First-principles data

According to PBEsol on HSE06 geometries, Se_Si–Au_Si in diamond cubic silicon in Fd-3m, #227 (charge 0, spin 1/2, about Cs symmetry, nucleus: Au with 3 Si at 2.35 to 2.37 Å and 1 Se at 2.76 Å, part of the defect and with the most spin) (remark: not a gapped ground state in this method; sensitive to the k-mesh) has a net unpaired spin inside the atomic Voronoi polyhedron of 0.146 electrons.
According to r2SCAN+rVV10, the etch step (*Ge)2Ge(OH)2 + H2O(g) + NH3(g) → (*Ge)Ge(OH)3 + *GeH + NH3(g) (H2O breaking the Ge-Ge back bond, with NH3 as the proton's relay; once the site has reacted with 1 H2O) on (111) surface of germanium with every outermost atom terminated by a single hydrogen atom (periodic slab with a lateral area of 1.25 nm²) (remark: the saddle covers only a later part of the step) has a Ge-O distance at the transition state (a bond that the reaction forms) of 1.80 Å, a N-H distance at the transition state (a bond that the reaction forms) of 1.01 Å, a Ge-H distance at the transition state (a bond that the reaction forms) of 1.66 Å, an oxygen–hydrogen separation in the transition state for the bond that breaks of 2.29 Å, a nitrogen–hydrogen separation in the transition state for the bond that breaks of 1.62 Å and a scissile Ge–Ge bond length in the transition-state geometry of 3.94 Å.
At the optB88-vdW//rev-vdW-DF2 level, the reaction CH3F* → CH3* + F* on Al/Ru-terminated RuAl(110) (remark: the same calculation in rev-vdW-DF2 missed its lab check; the saddle is mainly another motion than the bond's breaking; further bonds break past the saddle) shows an ETS − EIS, with the adsorbed reactant as initial state of 0.62 eV and a transition-state energy relative to the gas-phase reactant of 0.30 eV.
At the rev-vdW-DF2 level, cyclo[CCCHCH(O)CHCH]* + O* → cyclo[CCCHCCH(O)CH]* + OH* on Ir(100) (remark: this method missed its lab check) shows a ΔE‡ from the separately adsorbed reactants of 1.44 eV.
At the LAK on r2SCAN geometries level, SiGe:V (F-43m, N_V = 7.3×10²⁰ cm⁻³, 3.12% of Ge sites) (atomically ordered alloy, neutral dopants on a regular lattice, r2SCAN cell of the dopant-free crystal, SOC off) (remark: the same calculation in HSE06 missed its lab check; the mass is rough, as the band is strongly mixed) shows a hole effective mass from the plasma frequency of 0.481 m0 and an ωp (unscreened) of 1.45 eV.
At the r2SCAN level, Sn_Si–Al_Si in low quartz (silica) (charge 0, C1 symmetry, local vibrational mode: the only one, mostly of atoms other than the defect's Al, in a phonon gap) (remark: its lab check passed, but had no case like this) shows a harmonic wavenumber of 1012 1/cm and a harmonic vibrational frequency with ¹⁸O substituted for ¹⁶O at an O site 1.74 Å from the defect Al atom of 974 1/cm.
According to HSE06 + one-dimensional multiphonon theory, a Hg_In center in cubic indium oxide (In site with 6 O ligands, mean bond length 2.19 Å, net spin moment 1 μB when the charge is 0 and 0 μB when it is -1) (remark: the host also self-traps holes; from an extrapolated curve; other routes probably dominate; such values missed their lab check badly, and real capture can be far faster) has a direct non-radiative multiphonon capture cross-section for holes at room temperature, defect initially in charge state -1 of 2.7e-16 cm², a direct non-radiative multiphonon capture cross-section for holes at 150 K, defect initially in charge state -1 of 1.8e-16 cm², a direct non-radiative multiphonon capture cross-section for holes at 450 K, defect initially in charge state -1 of 5.3e-16 cm², a Cp (300 K, direct multiphonon capture, defect charge q = -1 before capture) of 1.4e-09 cm³/s and a local Arrhenius activation energy of the cross-section for capturing a hole at charge -1, near 300 K of 0.04 eV.
At the RPBE on r2SCAN+rVV10 geometries level, a shorted FeCAP made of (001)-oriented Pca21 ZrO2 and (111)-oriented, titanium-terminated TiN electrodes (8 cation planes thick, rock-salt TiN strained to fit the film, abrupt single-domain model, polarization counted from cubic fluorite, with 1 O removed for each outermost cation at its top interface) (remark: not checked against measurements) shows a [E(P↑) − E(P↓)]/A of -0.14 J/m².
According to transition-state theory on r2SCAN+rVV10, the reaction Si-O + NH3 → Si-NH2 + H-O of one molecule with one Si-O bond in vitreous Hf2Si2O5N2 (one Si–O site (1.59 Å) chosen for a low transition state, Si attacked and bonded to 3 O and 1 N, O leaving and bonded to 1 Si and 1 Hf at 132° to the bond) (remark: not checked against measurements; a learned potential made the glass; other bonds change too; the search is unsure in glasses with a metal; the highest of 3 saddles; rough, as the saddle's unstable mode wasn't resolved; no tunnelling or back reaction) has a log10 of the reaction rate per bond in s⁻¹ at 400 °C, in equilibrium with the gas at 1 bar of -1.7 and a log10 of the reaction rate per bond in s⁻¹ at 900 °C, in equilibrium with the gas at 1 bar of 2.1.
At the r2SCAN level, an In atom (bonded to 5 O; 3.62 Å from the defect) at an O vacancy (charge +2; the missing O was bonded to 1 Ga and 2 Zn; nearest metals Zn at 2.3 Å, Zn at 2.4 Å, Ga at 2.5 Å, Zn at 2.9 Å and Ga at 3.0 Å) in amorphous In-Ga-Zn oxide (In:Ga:Zn = 1:3:6) (remark: not checked against measurements; a learned potential made the glass; without the cell's charged background, about 0.2 eV higher per unit of positive charge; with the core hole its sign may differ) shows an initial-state In 1s core-level binding energy shift relative to the In average in the defect-free film of 0.26 eV and an initial-state ΔBE(In 1s) vs. the same atom without the defect of 0.04 eV.
According to r2SCAN + transition-state theory with a kT/h prefactor, a Si DB backed by three Si atoms near the Si(001)/HfSiO4 interface (0.5 Å into the Si from interface 2, the lower (001) face of Si against HfSiO4, total charge 0, reaction: Si-H + HF → Si-F + H2) (remark: one path at one site in one model; not checked against measurements) has a log10(kf/s⁻¹) with zero-point energy correction at 125 °C of -3.6, a log10(kf/s⁻¹) with zero-point energy correction at 400 °C of 3.4, a log10 of the ZPE-corrected reverse rate constant in s⁻¹ at 125 °C of -11.8 and a log10 of the ZPE-corrected reverse rate constant in s⁻¹ at 400 °C of -1.5.
At the PBEsol level, Co in P63/mmc (in shear on (11-20) along [0001], other stresses relaxed) (remark: not checked against measurements; in PBEsol an instability sets in before the peak) shows a γ_eng at τ_peak of 15.5 %.
According to r2SCAN+rVV10 on rescaled rev-vdW-DF2 geometries, an adsorbed layer of atomic hydrogen on the Al-terminated Al3Ti(110) surface (H areal density 10.0 atoms nm⁻²) (remark: the same calculation in rev-vdW-DF2 missed its lab check on pure metals) has an average H binding energy per atom relative to gas-phase ½ H2, negative when exothermic of -0.12 eV.
At the r2SCAN-D4/SMD//B3LYP-D4 level, the aqueous cleavage of the Si-Si bond of SiH(NH2)2-SiH3 (a cluster model of silicon-rich nitride) by F⁻ (microsolvated by 3 extra waters, 1 mol/L etchant, associative route) (remark: this method missed its lab check) shows a Gibbs free energy of association of the separated reactants into the reactant complex at 25 °C of 29.4 kJ mol⁻¹, a G(TS1) − G(separated reactants) for Si–F formation at 25 °C of 36.7 kJ mol⁻¹, a relative Gibbs energy of intermediate 1 (adduct, 25 °C, separated reactants = 0) of 24.2 kJ mol⁻¹, a G(TS2) − G(separated reactants) for the Si–Si bond-breaking step at 25 °C of 50.7 kJ mol⁻¹, a ΔG(IM2) relative to isolated reactants (bond cleaved, new group on central atom, T = 25 °C) of 33.8 kJ mol⁻¹ and a Gibbs free energy of TS3 (H transfer) relative to the separated reactants at 25 °C of 42.9 kJ mol⁻¹.
At the collision-limit rate theory on ωB97M-V//ωB97X-D3(BJ) level, the gas-phase reaction between SiH(CH3)3 and atomic Br yielding Si(CH3)3 and HBr by abstraction (remark: no saddle was found, and the real rate may be far lower) shows an upper bound on log10(k∞/cm³ molecule⁻¹ s⁻¹) at 100 °C of -13.7, an upper bound on log10(k∞/cm³ molecule⁻¹ s⁻¹) at 200 °C of -12.5, an upper bound on log10(k∞/cm³ molecule⁻¹ s⁻¹) at 300 °C of -11.6 and an upper bound on log10(k∞/cm³ molecule⁻¹ s⁻¹) at 400 °C of -11.0.
According to r2SCAN, an O atom (bonded to 1 In, 1 Ga and 1 Zn; 3.13 Å from the defect) at an O vacancy (charge 0; the missing O was bonded to 1 Ga and 3 Zn; nearest metals Ga at 1.4 Å, Zn at 1.7 Å, Zn at 1.7 Å, Zn at 2.3 Å and Zn at 3.3 Å) in amorphous In-Ga-Zn-O (In:Ga:Zn = 1:1:2) (remark: such values missed their lab check; a learned potential made the glass) has an oxygen-17 quadrupolar coupling C_Q of 4.12 MHz and a η (EFG) of 0.16.
According to rev-vdW-DF2, the sublimation Ti2(C8H13O3)2(OiPr)6(s) → Ti2(C8H13O3)2(OiPr)6(g) (C8H13O3 has SMILES CC([O-])=CC(=O)OC(C)(C)C) (molecular solid, P-1, 2 f.u. per primitive cell, assumed isostructural with the zirconium analogue) (remark: this method missed its lab check on differences between like compounds; this functional's sublimation energies depend on the pseudopotentials) has an E_sub (no ZPE or thermal corrections) of 166.2 kJ mol⁻¹, a molar enthalpy of sublimation at T = 298 K, taken as the electronic sublimation energy minus 2RT of 161.2 kJ mol⁻¹, a cohesive energy of the crystal relative to unrelaxed molecules of 188.3 kJ mol⁻¹ and an intramolecular energy change on going from the crystal conformation to the relaxed gas-phase conformation of -22.1 kJ mol⁻¹.
According to RPBE, substitutional Ti on Ru sites at the RuAl(110)/TaN(0001) interface (WC-type TaN, Ta-terminated) (one impurity atom per 1.51 nm², near-coincidence match of 6:10 surface cells, in-plane rotation 24.7°, misfit accommodated by straining TaN 1.6% and -0.5%) (remark: the same calculation in r2SCAN missed its lab check; an idealized interface, with no sites tried inside the TaN; the conductor would break within itself first) has a Rice-Wang change in work of separation per solute atom, solute on the RuAl fracture surface (negative if embrittling) of -0.88 eV.
According to r2SCAN ΔSCF on r2SCAN+rVV10 geometries, a Cl atom (bonded to Si, and to Rh of the surface; one of 2 alike) of intact adsorbed SiMe2Cl2 on bare Rh(111) slab (adsorbed at a surface density of 1.01 × 10¹⁴ per cm²) (remark: not checked against measurements; at best metastable, as a reacted form is lower) has a core-level Cl 2p3/2 binding-energy shift (relative to Cl bonded to Si in gaseous SiMe2Cl2, after adding the adsorbate-free surface's work function) of -0.52 eV, an initial-state part of the Cl 2p3/2 shift (relative to Cl bonded to Si in gaseous SiMe2Cl2, after adding the adsorbate-free surface's work function) of 1.95 eV and a final-state (screening) part of the Cl 2p3/2 shift (relative to Cl bonded to Si in gaseous SiMe2Cl2, after adding the adsorbate-free surface's work function) of -2.47 eV.
At the LAK on r2SCAN geometries level, a Ga atom (with a share of the trapped electrons; neighbours O at 1.85, 1.90 and 1.93 Å; nearest metal Ga at 2.53 Å; 3.07 Å from the defect) at an O vacancy holding one H (charge -1; as H on metal; the missing O was bonded to 2 Ga and 1 Zn; nearest metals Ga at 1.8 Å, Ga at 1.9 Å, Ga at 3.1 Å, Ga at 3.1 Å and Zn at 3.3 Å) in amorphous gallium-zinc oxide (2:1 Ga:Zn) (remark: such values missed their lab check; a learned potential made the glass; metals trap two of the electrons) shows a ⁷¹Ga NMR quadrupolar coupling parameter C_Q of 15.4 MHz and a η (EFG) of 0.68.
At the HSE06 (relaxed in HSE06) level, interstitial H in non-crystalline In-Zn oxide of metal ratio In:Zn = 1:2 (independent structural model 7 with 156 atoms) (remark: a learned potential made the glass; the activation energy is too high, to judge by measurements; corrected for the glass's own relaxation) shows a long-range migration barrier from the lowest-energy site, charge state +1 of 1.00 eV.
At the ωB97M-V//r2SCAN+rVV10 level, tBuNH2 adsorbed on bare monoclinic HfO2(-111) (adsorbed without dissociation, 0.76/nm²) shows a ΔE_ads (negative means binding) of -1.81 eV.
According to harmonic transition-state theory on optB88-vdW//rev-vdW-DF2, CH3CH(CH3)OH* → CH3CH(CH2)OH* + H* on Mo(110) precovered with 3.6 PF3/nm² (simulation cell of 1.12 nm² in the surface plane) (remark: the same calculation in rev-vdW-DF2 missed its lab check on clean surfaces' barriers; any barrier to entering the layer is left out; may be too fast, as any rise to the separated fragments isn't counted) has a log₁₀ of the reaction probability per gas-surface collision at 300 °C, without blocking by the layer of 0.0.
According to r2SCAN+rVV10, free-standing hexagonal BN monolayer with one B atom replaced by Ru (remark: the conduction band edge is a weakly bound state; such values missed their lab check) has a (1+/0) thermodynamic transition level below the conduction band edge of 4.98 eV and a (0/1-) thermodynamic transition level below the conduction band edge of 1.63 eV.